Calculated properties

## hcp Ti, r2SCAN-optimized geometry
PBEsol + Boltzmann transport with a constant mean free path results
remark: the same calculation in r2SCAN missed its lab check; the lattice has imaginary phonons at 295 K in one or more functionals
295 K ordinary Hall coeff. (low field, B along a, − for electrons, + for holes): -1.90 ×10⁻¹⁰ m³/C
low-field ordinary R_H (295 K, H ∥ c): 0.509 ×10⁻¹⁰ m³/C
low-field ordinary Hall constant at 295 K, averaged over field directions (positive if hole-like): -1.10 ×10⁻¹⁰ m³/C

## Sr2Pd2Al (space group Fdd2), r2SCAN structure, axes c < a < b
r2SCAN + Boltzmann transport with a constant mean free path results
remark: this method missed its lab check; the mean Hall coefficient's sign depends on the scattering that is assumed; the bands' parts of the mean Hall coefficient nearly cancel, so unequal scattering could change even its sign
295 K ordinary Hall coeff. (low field, B along a, − for electrons, + for holes): -1.05 ×10⁻¹⁰ m³/C
weak-field ordinary Hall coefficient at 295 K with the magnetic field along the b axis: 1.43 ×10⁻¹⁰ m³/C
low-field ordinary R_H (295 K, H ∥ c): 0.414 ×10⁻¹⁰ m³/C
low-field ordinary Hall constant at 295 K, averaged over field directions (positive if hole-like): 0.265 ×10⁻¹⁰ m³/C